Simulation summary

## cubic Cs2RbYF6 (Fm-3m, #225), (1 0 0)-oriented surface
r²SCAN results
remark: perhaps lowered by a distortion
surface energy σ: 0.3 J m-2

## hexagonal ZrTi3 (P6_3/mmc, #194), (21-32)-oriented surface
GGA-PBEsol results
surface energy σ: 2.1 J m-2

## orthorhombic Pd4PbAs3 (Imm2, #44), (1 1 2)-oriented surface
r²SCAN results
surface energy σ: 0.7 J m-2

## monoclinic NaBa16Cu31O32 (C2/m, #12), (3 1 0)-oriented surface
r²SCAN results
surface energy σ: 0.7 J m-2